DFT results

Compound; Space group; Method; Formation energy per atom [eV per atom]
AlBi2Cs2Na; Ibam; GGA-PBE; -0.40